Computed values

Task: estimate the PET-MAD-S 1.6 (machine-learned potential) result for the (010) surface plane of monoclinic Ti₂Nb₃N₅ (C2/m) (film thickness 8.6 Å).
Answer: E_surf 1.01 J/m2

Q: What does HSE06 give for the (10-10) surface plane of hexagonal UHg₂ (P6/mmm) (film thickness 4.4 Å)?
A: The electron work function is 4.13 eV.

Q: What does r2SCAN-L give for CsK2InBr4 (I4/mmm) (remark: doubtful: the cell and its end members may not have kept one structure)?
A: The alloy formation enthalpy from the I4/mmm parent compounds K₃InBr₄ and Cs₃InBr₄ is 19.88 meV per atom.

Task: estimate the HSE06 result for the (101) surface plane of tetragonal FeCo₂Al₃ (P4/mmm) (film thickness 10.7 Å).
Answer: density of electronic states g(E) within roughly 0.2 eV on either side of the Fermi level 0.217 states/eV per atom, spin polarisation near the Fermi level 14.24 % and max. atomic spin moment ms 3.046 Bohr magnetons

Task: estimate the r²SCAN result for a S-for-Se substitution (S(Se)) (next to 3 Pd) in monoclinic PtPd₂Te₄Se₂ (Cm) (1 out of 6).
Answer: length of lattice vector a 12.64 angstrom, unit-cell parameter b 3.930 angstrom, c-axis lattice parameter 8.848 angstrom, ⟨dNN⟩ (dopant site, 3-fold coordination) 2.457 angstrom and relative change in mean atomic volume -0.038 %

Task: estimate the r²SCAN result for hexagonal BaLaAu₄ (P6/mmm).
Answer: density of electronic states g(E) within roughly 0.2 eV on either side of the Fermi level 0.583 states/eV per atom

Q: What does MS2 give for cubic ZrNbW₄ (F-43m)?
A: The density of electronic states g(E) within roughly 0.4 eV on either side of the Fermi level is 0.584 states/eV per atom.

Q: What does rev-vdW-DF2 give for a film, in (110) orientation, of Ca₅Zn₄Ge (roughly 10 angstroms thick, using the ordered phase's crystallographic axes, outermost calcium atoms replaced by strontium)?
A: The density of electronic states g(E) within roughly 0.2 eV on either side of the Fermi level is 0.805 states/eV per atom.